Computed values

formula	space group	system	method	result
Fe2Pt3Cu	P4/mmm	-	GAM	density of states within about 0.4 eV of the Fermi level 0.667 states/eV per atom; spin polarisation near the Fermi level -48.46 %; largest spin moment on one atom 3.128 μB
Ti3AsSe3	P6_3/m	-	DFT (PBEsol)	density of states within about 0.4 eV of the Fermi level 0.652 states/eV per atom
TiRhAl5	P4/mmm	neutral point defect V(Ti), 28-atom cell	rVV10	density of states within about 0.4 eV of the Fermi level 0.373 states/eV per atom
T′-La2CuO4	-	-	vdW-DF2	density of states within about 0.4 eV of the Fermi level 0.272 states/eV per atom
HfCoSi	Pnma	point defect Mo(Co), 1 in 8	optB88-vdW	density of states within about 0.4 eV of the Fermi level 0.678 states/eV per atom
Ta2Pt	I4/mcm	-	r2SCAN meta-GGA	density of states within about 0.4 eV of the Fermi level 0.677 states/eV per atom; shear modulus (Hill average) 113.2 GPa; Young's modulus (Hill average) 295.3 GPa; elastic constant C11 393.8 GPa; elastic constant C12 211.5 GPa; elastic constant C13 134.7 GPa
BaLaSb	I4/mmm	neutral point defect H(i), 30-atom cell	r2SCAN+SOC	density of states within about 0.4 eV of the Fermi level 1.010 states/eV per atom
Sr3Ca2Al5Sn	P-6m2	neutral point defect V(Ca), 33-atom cell	DFT (PBEsol)	density of states within about 0.4 eV of the Fermi level 0.496 states/eV per atom
TiTaPtAl3	Amm2	-	BEEF-vdW	density of states within about 0.4 eV of the Fermi level 0.487 states/eV per atom
RhPd7	Fm-3m	neutral Pd vacancy (next to 12 Pd), 32-atom cell	DFT (PBEsol)	density of states within about 0.4 eV of the Fermi level 1.671 states/eV per atom
In10N2As5PSb2	Pm	-	HSE06 hybrid DFT	density of states within about 0.4 eV of the Fermi level 0.061 states/eV per atom
Mg5PdZn2	Fmmm	-	DFT (PBEsol)	density of states within about 0.4 eV of the Fermi level 0.317 states/eV per atom
SrMg5	P4/mmm	-	r2SCAN meta-GGA	density of states within about 0.4 eV of the Fermi level 0.466 states/eV per atom
half-Heusler ErAuSn	F-43m	-	DFT (PBEsol)	density of states within about 0.4 eV of the Fermi level 1.884 states/eV per atom; spin polarisation near the Fermi level -81.69 %; largest spin moment on one atom 2.594 μB
Zr2Pt3Se10	P-3m1	point defect As(Se) (site 4 of 5), 1 in 30	rVV10	density of states within about 0.4 eV of the Fermi level 0.196 states/eV per atom
Nb4AlC3 MAX phase	-	point defect Cd(Al), 25% Cd	optB86b-vdW	density of states within about 0.4 eV of the Fermi level 0.319 states/eV per atom